{"formula": "Al3PtRu4Ti2", "sg": "R3m", "case": "(11-20) surface, 4.3 Å thick", "xc": "vdW-DF2", "average DOS within approximately ±0.2 eV of the Fermi level [states/eV per atom]": 0.800}
{"formula": "Pd2CoTi3", "sg": "P4/mmm", "case": "neutral Pd vacancy (V_Pd), supercell of 24 atoms", "xc": "GGA-PBEsol", "average displacement of first-nearest-neighbor atoms away from the defect site [Å]": -0.020, "maximum host-atom displacement [Å]": 0.090}
{"formula": "Al3AgAs2Te2", "sg": "P-4m2", "xc": "r2SCAN meta-GGA", "lattice parameter a [Å]": 4.140, "unit-cell parameter c [Å]": 12.41}
{"formula": "ZnBi2O4", "sg": "C2/m", "case": "(010) surface, 6.8 Å film", "xc": "SevenNet-l3i5 (machine-learned potential)", "surface energy [J m⁻²]": 0.47}
{"formula": "ZnPd2Ba6", "sg": "P-31m", "xc": "GGA-PBEsol", "average DOS within approximately ±0.2 eV of the Fermi level [states/eV per atom]": 0.560, "Hill-averaged shear modulus G_H [GPa]": 8.24, "Hill-averaged Young's modulus [GPa]": 21.34, "C11 [GPa]": 28.92, "C12 [GPa]": 12.84, "C13 [GPa]": 11.69}
{"formula": "AlIn6As6Sb", "sg": "R3m", "xc": "MS2", "theoretical HOMO-LUMO gap [eV]": 0.000}
{"formula": "Mo6W5Ta", "sg": "Immm", "case": "(001) surface, 20.1 Å thick", "xc": "GGA-PBEsol", "electron work function [eV]": 4.72}
{"formula": "Ni12Hf2P7", "sg": "P-6", "case": "W incorporated on the Hf sublattice (W_Hf) (18-fold site), substituted fraction x = 1/4", "xc": "GGA-PBEsol", "average DOS within approximately ±0.4 eV of the Fermi level [states/eV per atom]": 0.456}
{"formula": "Ag5Pd", "sg": "Cmmm", "case": "Co incorporated on the Pd sublattice (Co_Pd), substituted fraction x = 1/6", "xc": "r2SCAN+rVV10", "average DOS within approximately ±0.4 eV of the Fermi level [states/eV per atom]": 0.273, "spin polarization around the Fermi energy [%]": -2.86, "total magnetic moment per cell [Bohr magnetons]": 2.007, "maximum local spin moment [Bohr magnetons]": 2.042}
{"formula": "FeTlBr4", "sg": "Pnna", "case": "(001) surface, 15.2 Å thick", "xc": "HSE06 hybrid DFT", "remark": "not the ground state", "theoretical E_gap [eV]": 2.90}
{"formula": "Pb2CN2Br2", "sg": "C2/m", "xc": "GLLB-SC", "conduction-band effective mass [mₑ]": 0.61}
{"formula": "AuCo2Zr3", "sg": "P4/mmm", "case": "neutral Zr vacancy (V_Zr) (13-fold site), supercell of 24 atoms", "xc": "N12", "average DOS within approximately ±0.4 eV of the Fermi level [states/eV per atom]": 1.003, "spin polarization around the Fermi energy [%]": 0.97, "total magnetic moment per cell [Bohr magnetons]": 3.218, "maximum local spin moment [Bohr magnetons]": 0.747}
{"formula": "Ga2Pd2PtRh", "case": "thin (110)-oriented layer, roughly 7 angstroms thick, using the ordered phase's crystallographic axes, outermost gallium atoms replaced by tin", "xc": "HSE06 hybrid DFT", "average DOS within approximately ±0.2 eV of the Fermi level [states/eV per atom]": 0.362}
{"formula": "Al3Ta4", "sg": "P6/mmm", "case": "neutral Ta vacancy (V_Ta) (15-fold site), supercell of 28 atoms", "xc": "r2SCAN+SOC", "average DOS within approximately ±0.4 eV of the Fermi level [states/eV per atom]": 0.633}
{"formula": "PdPt4Ru", "sg": "P4/mmm", "xc": "GAM", "average DOS within approximately ±0.4 eV of the Fermi level [states/eV per atom]": 1.407}
{"formula": "ordered Sn0.5Ge0.5Se2", "sg": "C2/c", "xc": "HSE12", "theoretical min. direct gap [eV]": 1.261}
{"formula": "InZnY2", "sg": "P4/mmm", "case": "(110) surface, 7.6 Å thick", "xc": "GGA-PBEsol", "average DOS within approximately ±0.2 eV of the Fermi level [states/eV per atom]": 0.879}
{"formula": "Al4Ni2RhRu", "sg": "P4/mmm", "case": "Ag incorporated on the Ru sublattice (Ag_Ru), substituted fraction x = 1/4", "xc": "WC", "remark": "doubtful: it includes the strain energy of another functional's geometry", "energy of substitution [eV]": 1.63}
{"formula": "In2CoZr6", "sg": "P-62m", "case": "Mg incorporated on the In sublattice (Mg_In), dopant: Mg, 16.7%", "xc": "BEEF-vdW", "average DOS within approximately ±0.4 eV of the Fermi level [states/eV per atom]": 1.187}
{"formula": "VNbO5", "sg": "Pnma", "case": "Ru incorporated on the Nb sublattice (Ru_Nb), substituted fraction x = 1/4", "xc": "r2SCAN meta-GGA", "total magnetic moment per cell [Bohr magnetons]": 3, "maximum local spin moment [Bohr magnetons]": 1.571}
{"formula": "Ni2RuW2Si4", "sg": "P3m1", "case": "(11-20) surface, 7.8 Å thick", "xc": "WC", "remark": "doubtful: it includes the strain energy of another functional's geometry", "surface energy [J m⁻²]": 2.09}
{"formula": "Co3RhSb12", "sg": "R-3", "xc": "r2SCAN meta-GGA", "lattice parameter a [Å]": 12.93, "unit-cell parameter c [Å]": 7.870}
{"formula": "LaCN2Cl", "sg": "P21/m", "xc": "PET-MAD-S 1.6 (machine-learned potential)", "Hill-averaged shear modulus G_H [GPa]": 35.83, "Hill-averaged Young's modulus [GPa]": 92.91, "polycrystalline Poisson's ratio ν (Hill average)": 0.296, "longitudinal wave velocity of the polycrystalline aggregate [km/s]": 5.289, "transverse elastic wave velocity in the polycrystal [km/s]": 2.845, "Debye temperature Θ_D from the average sound velocity [K]": 374.6}
{"formula": "Al2PdTi3", "sg": "Cmmm", "case": "(100) surface, 9.5 Å thick", "xc": "HSE06 hybrid DFT", "theoretical E_gap [eV]": 0.00}
{"formula": "Sr3CaIr2Au2In8", "sg": "Cm", "xc": "HISS", "theoretical E_gap [eV]": 0.00}
{"formula": "InAg2Au", "sg": "I-4m2", "case": "(100) surface, 8.3 Å thick", "xc": "r2SCAN+rVV10+SOC", "remark": "doubtful: it includes the strain energy of another functional's geometry", "surface energy [J m⁻²]": 1.15}
{"formula": "PtNiNa4Se4", "sg": "Cm", "xc": "GGA-PBEsol", "theoretical E_gap [eV]": 0.43}
{"formula": "Sr2WAgO6", "sg": "C2/m", "case": "Ca substituting for Sr, 1 in 6", "xc": "r2SCAN-L", "average DOS within approximately ±0.4 eV of the Fermi level [states/eV per atom]": 0.233}
{"formula": "monoclinic TiNi", "case": "(001) surface, 4.6 Å thick", "xc": "HSE06 hybrid DFT", "remark": "doubtful: it includes the strain energy of another functional's geometry", "surface energy [J m⁻²]": 1.92}
{"formula": "TaPO5", "sg": "P4/nmm", "case": "neutral Ta vacancy, 28-atom cell", "xc": "DD-RSH-CAM", "remark": "doubtful: differences from other cells or methods may come from unequal k-meshes, smearings or other settings", "maximum local spin moment [Bohr magnetons]": 1.897}
{"formula": "Y5Ge3", "sg": "P63/mcm", "case": "Zr incorporated on the Y sublattice (Zr_Y) (8-fold site), substituted fraction x = 1/20", "xc": "GGA-PBEsol", "average DOS within approximately ±0.4 eV of the Fermi level [states/eV per atom]": 0.692}
{"formula": "Ga2In2N3As", "sg": "R3m", "case": "neutral N vacancy (V_N) (next to 1 Ga), pure-element reservoirs, 32-atom supercell", "xc": "DFT-LDA", "remark": "doubtful: it includes the strain energy of another functional's geometry", "energy of formation [eV]": 1.86}